First-principles data

r²SCAN+rVV10 gives Ba6Sb3O in Cmc21 a Bader partial charge averaged over Ba sites of 1.25 e, a Bader partial charge averaged over Sb sites of -2.01 e and a Bader partial charge averaged over O sites of -1.48 e. r2SCAN meta-GGA gives CeIrGe3 in I4mm a Bader partial charge averaged over Ce sites of 1.58 e, a Bader partial charge averaged over Ir sites of -1.27 e and a Bader partial charge averaged over Ge sites of -0.10 e. r2SCAN meta-GGA gives pentamagnesium digallide in C2/c a Bader partial charge averaged over Mg sites of 1.39 e and a Bader partial charge averaged over Ga sites of -3.47 e. r2SCAN meta-GGA gives Ca6Pd5Pt in Cmmm a Bader partial charge averaged over Ca sites of 1.34 e, a Bader partial charge averaged over Pd sites of -1.28 e and a Bader partial charge averaged over Pt sites of -1.66 e. r²SCAN+U predicts that Na4CoPoO6 in P2/c has a Bader partial charge averaged over Na sites of 0.87 e, a Bader partial charge averaged over Co sites of 1.37 e, a Bader partial charge averaged over Po sites of 2.88 e and a Bader partial charge averaged over O sites of -1.29 e. r2SCAN meta-GGA gives Cs4KCd3F12 in Im-3m a Bader partial charge averaged over Cs sites of 0.92 e, a Bader partial charge averaged over K sites of 0.88 e, a Bader partial charge averaged over Cd sites of 1.54 e and a Bader partial charge averaged over F sites of -0.77 e. r2SCAN meta-GGA gives SrLa2YRu in P4/mmm a Bader partial charge averaged over Sr sites of 0.92 e, a Bader partial charge averaged over La sites of 0.59 e, a Bader partial charge averaged over Y sites of 0.48 e and a Bader partial charge averaged over Ru sites of -2.48 e. r²SCAN+rVV10 gives Pb2SbI in R-3m a Bader partial charge averaged over Pb sites of 0.65 e, a Bader partial charge averaged over Sb sites of -0.74 e and a Bader partial charge averaged over I sites of -0.57 e. r2SCAN meta-GGA predicts that Ta2MnNi9 in P4/mmm has a Bader partial charge averaged over Ta sites of 1.36 e, a Bader partial charge averaged over Mn sites of 0.72 e and a Bader partial charge averaged over Ni sites of -0.38 e. r²SCAN+U gives ZnNi2O4 in I41/amd a Bader partial charge averaged over Zn sites of 1.35 e, a Bader partial charge averaged over Ni sites of 1.47 e and a Bader partial charge averaged over O sites of -1.07 e. r²SCAN+rVV10 predicts that C16H13NO3 in P-1 has a Bader partial charge averaged over C sites of 0.22 e, a Bader partial charge averaged over H sites of 0.10 e, a Bader partial charge averaged over O sites of -1.20 e and a Bader partial charge averaged over N sites of -1.27 e. r2SCAN meta-GGA gives SrZnSn2 in P21/m a Bader partial charge averaged over Sr sites of 1.39 e, a Bader partial charge averaged over Zn sites of -0.19 e and a Bader partial charge averaged over Sn sites of -0.60 e. r2SCAN meta-GGA predicts that La2Rh3PdSn4 in P-4m2 has a Bader partial charge averaged over La sites of 1.61 e, a Bader partial charge averaged over Rh sites of -1.07 e, a Bader partial charge averaged over Pd sites of -0.76 e and a Bader partial charge averaged over Sn sites of 0.19 e. r2SCAN meta-GGA gives K2U2MoO10 in P21/c a Bader partial charge averaged over K sites of 0.90 e, a Bader partial charge averaged over U sites of 3.03 e, a Bader partial charge averaged over Mo sites of 2.72 e and a Bader partial charge averaged over O sites of -1.06 e. r2SCAN meta-GGA predicts that Hf4Pd7Ga6 in Im-3m has a Bader partial charge averaged over Hf sites of 1.73 e, a Bader partial charge averaged over Pd sites of -0.96 e and a Bader partial charge averaged over Ga sites of -0.03 e. r2SCAN meta-GGA predicts that Li6Mg3Tl in P21/m has a Bader partial charge averaged over Li sites of 0.84 e, a Bader partial charge averaged over Mg sites of -0.93 e and a Bader partial charge averaged over Tl sites of -2.23 e. r2SCAN meta-GGA predicts that RhPt3Ge2 in Pmc21 has a Bader partial charge averaged over Rh sites of -0.10 e, a Bader partial charge averaged over Pt sites of -0.46 e and a Bader partial charge averaged over Ge sites of 0.74 e. r2SCAN meta-GGA predicts that Hf3Mn4Si4 in Immm has a Bader partial charge averaged over Hf sites of 1.54 e, a Bader partial charge averaged over Mn sites of 0.05 e and a Bader partial charge averaged over Si sites of -1.21 e. r2SCAN meta-GGA predicts that Tl2CaPbO6 in R3 has a Bader partial charge averaged over Tl sites of 1.58 e, a Bader partial charge averaged over Ca sites of 1.61 e, a Bader partial charge averaged over Pb sites of 2.11 e and a Bader partial charge averaged over O sites of -1.15 e. r2SCAN meta-GGA gives TiNi2Ir in P4/mmm a Bader partial charge averaged over Ti sites of 1.54 e, a Bader partial charge averaged over Ni sites of -0.21 e and a Bader partial charge averaged over Ir sites of -1.11 e. r²SCAN+rVV10 gives InSn2Te3 in Immm a Bader partial charge averaged over In sites of 0.66 e, a Bader partial charge averaged over Sn sites of 0.68 e and a Bader partial charge averaged over Te sites of -0.67 e. r2SCAN meta-GGA predicts that Ti2Ni4GaAl in P-3m1 has a Bader partial charge averaged over Ti sites of 1.48 e, a Bader partial charge averaged over Ni sites of -1.21 e, a Bader partial charge averaged over Ga sites of 0.08 e and a Bader partial charge averaged over Al sites of 1.79 e. r2SCAN meta-GGA predicts that Yb2RuH6 in Fm-3m has a Bader partial charge averaged over Yb sites of 1.51 e, a Bader partial charge averaged over Ru sites of -0.06 e and a Bader partial charge averaged over H sites of -0.49 e. r²SCAN+rVV10 predicts that Ca5Bi2 in C2/c has a Bader partial charge averaged over Ca sites of 0.98 e and a Bader partial charge averaged over Bi sites of -2.44 e.